Simulation summary

| crystal | symmetry | case | theory | result |
|---|---|---|---|---|
| triclinic BaGa2GeSe6 | P1, no. 1 | at 600 kelvin | r2SCAN+rVV10 | lattice thermal conductivity (a) 0.47 W/(m K); lattice thermal conductivity (b) 0.48 W/(m K); lattice thermal conductivity (c) 0.45 W/(m K) |
| Ba3Ca3As4P2 | P-62m | at 300 K | r2SCAN+rVV10 | lattice thermal conductivity 1.5 W/(m K); isotopically pure lattice thermal conductivity 1.5 W/(m K); lattice thermal conductivity in 100 nm grains 1.0 W/(m K); lattice thermal diffusivity 1.2 mm²/s; isochoric heat capacity 1.31 MJ/(m³ K); heat capacity weighted anharmonic linewidth percent of frequency 3.6 |
| BiMgO(PO4) | P21/c | at 600 K | r2SCAN | lattice thermal conductivity 1.6 W/(m K); isotopically pure lattice thermal conductivity 1.6 W/(m K); lattice thermal conductivity in 100 nm grains 1.4 W/(m K); lattice thermal diffusivity 0.54 mm²/s; isochoric heat capacity 2.90 MJ/(m³ K); heat capacity weighted anharmonic linewidth percent of frequency 5.8 |
| monoclinic SrMn4O8 | C2/m, no. 12 | at 600 kelvin | r2SCAN+U | lattice thermal conductivity 5.4 W/(m K); isotopically pure lattice thermal conductivity 5.4 W/(m K); lattice thermal conductivity in 100 nm grains 4.6 W/(m K); lattice thermal diffusivity 2.0 mm²/s; isochoric heat capacity 2.73 MJ/(m³ K); heat capacity weighted anharmonic linewidth percent of frequency 2.7 |